First-principles data

Formula; Symmetry; Theory; Remark; Result
Cr(IO3)3; P6_3, No. 173; r2SCAN; the magnetic order is undecided; "maximum local magnetic moment 2.39 μB; magnetisation μ0M 0.18 T; energy by which FM order is favored over the best competing order 0.0 meV per magnetic atom"
Mn2TlAsTe; P4/mmm, No. 123; r2SCAN; -; E_f -0.42 eV per atom
BeNi2O5 (beryllium nickel oxide); P3m1, No. 156; r2SCAN+rVV10; -; bulk modulus K 96 GPa
KInSn2; C2221; r2SCAN; -; "density 5.03 g/cc; energy above the convex hull of competing phases 12 meV atom⁻¹; cohesive energy of the solid 2.71 eV per atom"